crystal & theory & TS C···F distance (bond cleavage) [Å] & modulus of the imaginary harmonic frequency of the transition structure on a rigid slab [cm⁻¹] & net QTAIM charge on the adsorbate in the transition state [e] & zero-point vibrational energy correction to the forward reaction barrier [eV] \\
\hline
the reaction CFC(O)O* → CC(O)O* + F* on Ir(111) & rev-vdW-DF2 & 1.97 & 280 & -1.06 & -0.05 \\
CFC(O)O* → CC(O)O* + F* on Rh(211) & rev-vdW-DF2 & 1.86 & 331 & -1.11 & -0.06 \\
CF₃C(O)CHC(CF)O* → CC(O)CHC(CF₃)O* + F* on Ru(0001) & rev-vdW-DF2 & 1.92 & 263 & -1.86 & -0.05 \\
CF₃* → CF₂* + F* on Co(0001) & rev-vdW-DF2 & 1.88 & 260 & -0.65 & -0.04 \\